crystal; symmetry; system; theory; remark; result
breakdown of Al(CH3)I already adsorbed on Al-terminated θ-CuAl2(001) into co-products AlI* and CH3*; -; -; r²SCAN+rVV10//rev-vdW-DF2; this method puts whole depositions too far uphill; reaction energy with each species adsorbed separately 0.33 eV
CH3F adsorbed on Si-terminated C49-TiSi2(021) (axes a < c < b); -; -; r²SCAN+rVV10//rev-vdW-DF2; the same calculation in rev-vdW-DF2 missed its lab check; "adsorption energy ΔE_ads (exothermic negative) -0.20 eV; formation energy taking CH4(g), HF(g) and H2(g) as reference states 1.00 eV"
initially clean amorphous HfO2 with 7.5 O atoms per nm² each replaced by 2 Cl; -; removal of one surface atom as HfCl4(g), 1.20 nm² cell; HSE06//r²SCAN+rVV10; "not checked against measurements; a rebuilt layer, which a real surface needn't reach; an upper bound; one patch of a glass that a learned potential made; the slab may be too thin"; removal energy of the most easily removed site found, with surface species providing any ligands 0.50 eV
beta-Ga2O3; C2/m; Co(Ga), charge +1, spin 1/2, on the Ga site with 6 O at a mean 2.00 Å, about Cs symmetry, nucleus: Co with 6 O at 1.84 to 1.95 Å, part of the defect and with the most spin; DD-PBE0 on HSE06 geometries; -; spin density integrated over the atom's Voronoi cell 1.093 electrons
perovskite SrTiO3; -; (111) film at +2% biaxial strain, space group Cc, pseudocubic axes a ≤ b ≤ c, single domain at 0 K and fixed strain; PBEsol; "the same calculation in r2SCAN+rVV10 missed its lab check; functionals disagree over twofold along one direction; functionals give different space groups; the cell is polar, so this may be a frozen ferroelectric's response; omits the quantum motion that keeps real SrTiO3 non-polar"; "min. principal dielectric constant (static) 74.5; intermediate principal value of the static permittivity tensor 94.9; largest principal component of the total (electronic + ionic) static dielectric tensor 232"
low-density amorphous InGaZnO4 (5.24 g/cm³); -; O atom (bonded to 2 In and 2 Zn at 1.95 to 2.26 Å), defect-free, quenched sample 8; r2SCAN; "such values missed their lab check; a learned potential made the glass"; "¹⁷O C_Q -1.53 MHz; η_Q 0.50"
Y-doped rocksalt Al0.83Sc0.17N with 12.5% of the cation sites substituted; -; stress-free, one quasi-random Al34Sc8Y6N48 cell; r2SCAN; the same calculation in r2SCAN+rVV10 missed its lab check; energy relative to the wurtzite-type (B4) structure 267.4 meV per formula unit
β-ZrF4(100) plus one ZrF4 formula unit; -; reaction Zr* + 4 F* + 2 Sn(acac)2(g) → ZrF2(acac)2(g) + 2 SnF(acac)(g) at the added Zr atom (originally bonded to 6 F), 1.54 nm² cell; ωB97M-V//r²SCAN+rVV10; r2SCAN+rVV10 missed its lab check on which materials etch; overall ΔE per removed atom 1.15 eV
clean Ru(0001); -; "C atom (bonded to H and 2 C, and to Ru of the surface; C-C 1.44 Å, C-surface Ru 2.59 Å) of intact adsorbed PhSH, coverage 0.99 per nm²"; r²SCAN ΔSCF on r²SCAN+rVV10 geometries; "not checked against measurements; at best metastable, as a reacted form is lower"; "core-level C 1s binding-energy shift (relative to C bonded to H and 2 C in gaseous PhSH, 1.39 and 1.40 Å from its heavy neighbours, after adding the adsorbate-free surface's work function) -0.53 eV; initial-state part of the C 1s shift (relative to C bonded to H and 2 C in gaseous PhSH, 1.39 and 1.40 Å from its heavy neighbours, after adding the adsorbate-free surface's work function) 2.44 eV; final-state (screening) part of the C 1s shift (relative to C bonded to H and 2 C in gaseous PhSH, 1.39 and 1.40 Å from its heavy neighbours, after adding the adsorbate-free surface's work function) -2.97 eV"
Si dangling bond (backed by two Si and one O) with added F near the interface of HfO2/SiO2 on Si(001); -; 0.6 Å into the Si from interface 1, the upper (001) face of Si against SiO2; r2SCAN; "one site in one model; shallow levels aren't counted; a lower structure may be missing"; stable charge state throughout the Si band gap 0.00 e
a-Al2O3 functionalized with OH at 7.2 groups/nm²; -; "N atom (in C12H33HfN4; bonded to 2 C and Hf; one of 3 alike) of reacted Hf(NEtMe)4 (turned into C12H33HfN4 (with H from the slab, on O)), coverage 0.45 per nm²"; r²SCAN+rVV10; "one small patch, and a learned potential made the glass; the surface is metastable, as it has a lower form; other products may be lower"; "bond length d(N-C) 1.45 Å; bond length d(N-Hf) 2.04 Å; vertical distance above the highest heavy atom of the adsorbate-free surface 2.0 Å"
removal of one iodine atom from an isolated CF2ICF2I molecule to leave CF2ICF2; -; parent molecule: tetrafluoro-1,2-diiodoethane; CCSD(T)//ωB97X-D3(BJ); not checked against measurements; BDE(0 K) 2.15 eV
host-atom diffusion along the Σ9 (221)[1-10] symmetric tilt CSL boundary in Rh (fcc); -; -; PBEsol; the same calculation in r2SCAN missed its lab check; "vacancy formation energy of Rh 1.61 eV; formation energy E_f of the Rh self-interstitial defect 2.18 eV"
amorphous indium gallium zinc oxide with an atomic ratio of In:Ga:Zn = 1:1:2; -; "O atom (bonded to 2 Ga and 1 Zn; 2.84 Å from the defect) at an O vacancy holding one H (charge +1; as H on metal; the missing O was bonded to 2 Ga and 1 Zn; nearest metals Ga at 1.8 Å, Ga at 2.1 Å, Ga at 3.2 Å, Zn at 3.4 Å and Zn at 3.4 Å)"; HSE06 on r²SCAN geometries; "such values missed their lab check; a learned potential made the glass; includes a lasting rearrangement of the glass"; ¹⁷O C_Q -5.87 MHz
amorphous indium gallium zinc oxide with an atomic ratio of In:Ga:Zn = 5:1:6; -; Zn atom (bonded to 4 O at 1.88 to 2.01 Å), defect-free, quenched sample 4; r2SCAN; "such values missed their lab check; a learned potential made the glass"; "⁶⁷Zn NMR quadrupolar coupling parameter C_Q 17.0 MHz; η_Q 0.36"
clean NiAl(110); -; "surface Al atom (bonded to 6 Ni and 4 Al, and to Cl of the adsorbate; 0.1 Å above the adsorbate-free surface's top heavy atom; one of 2 alike) beside intact adsorbed BCl3, coverage 1.08 per nm²"; RPBE ΔSCF on r²SCAN+rVV10 geometries; its lab check passed, but had no case like this; Al 2p3/2 binding energy shift relative to the substrate peak 0.45 eV
gas-phase reaction SiMe3(OiPr) → SiMe3(OH) + propene; -; -; PBE0-D3(BJ); not checked against measurements; "ΔH_298K for the reaction 70.1 kJ/mol; ΔS_rxn at 298 K and 1 bar 182 J/(mol K)"
CF3COOH on Mo(110) bearing a (2×1) half layer of O at threefold sites; -; coverage 0.89 per nm², intact; vdW-DF2; "not checked against measurements; at best metastable, as a reacted form is lower in r2SCAN+rVV10"; adsorbate binding energy E_b (more negative = stronger binding) -0.73 eV
clean W(110); -; "surface W atom (bonded to H and 10 W, and to C of the adsorbate; level with the adsorbate-free surface's top heavy atom; one of 3 alike) beside reacted Pt(MeCp)Me3 (split into C8H13Pt (on W) and CH3 (on W)), coverage 0.88 per nm²"; r²SCAN on r²SCAN+rVV10 geometries; other products may be lower; "ground-state Bader charge of W 0.13 e; Q_Bader of W (final state, incl. core-hole charge) -0.45 e; range of initial-state W 4f7/2 core-level shifts among like atoms (max − min) 0.10 eV"
bare CoSi2(111), ending in a Si-Co-Si trilayer; -; C atom (bonded to 2 H, C and S) of intact adsorbed BuSH, coverage 0.91 per nm²; RPBE ΔSCF on r²SCAN+rVV10 geometries; its lab check passed, but had no case like this; carbon 1s electron binding energy below the Fermi level after calibration against a single experimental peak 284.73 eV
Si(110) with adsorbed H covering the rest of the surface; -; band of the Si-H stretch of SiH bonded to Ge and two Si (one mode per cell) at the reacting site before the step SiH2Cl* → SiH* + HCl(g) (at two bonded surface atoms (Ge-SiH2Cl and Ge-H)), 1.3 nm² cell; PBEsol; -; average length of the bonds undergoing the stretching vibration 1.506 Å
adlayer of acac on Si-terminated PtSi(011) (axes b < a < c); -; 1.58 nm² cell, acac: acetylacetonate; RPBE//rev-vdW-DF2; "not checked against measurements; lies above a mixture of thinner and denser layers in rev-vdW-DF2"; adlayer formation energy per adsorbate at 3.2 nm⁻², from CH4(g), H2O(g) and H2(g) 5.68 eV
gas-phase dissociative electron attachment e⁻ + Zr(OMe)4(OH2) → Zr(OMe)4⁻ + H2O; -; -; PBE0-D3(BJ)//ωB97X-D3(BJ); not checked against measurements; minimum energy thermochemically required for the reaction at 0 K 0.84 eV
anatase TiO2 supercell of 8 formula units with 1 Zn and 2 Sb substituting for Ti; -; lowest arrangement found, stress-free, space group P2; PBEsol; not checked against measurements; "lowest Γ-point optical phonon frequency (24-atom cell, no LO-TO splitting) 62 cm^-1; maximum optical phonon frequency at Γ (24-atom cell, LO–TO splitting neglected) 824 cm^-1"